First-principles data

| crystal | symmetry | system | method | average DOS within approximately ±0.4 eV of the Fermi level [states/eV per atom] |
|---|---|---|---|---|
| CaY2Ag6 | P6/mmm | neutral Y vacancy, 27-atom cell | vdW-DF-cx | 0.546 |